First-principles data

According to GGA-PBEsol, K2GaCl5 [I4mm] has a mean high-frequency relative permittivity of 2.683, a static refractive index n(0) averaged over directions of 1.638 and a birefringence n∥ − n⊥ relative to the optic axis of -0.066.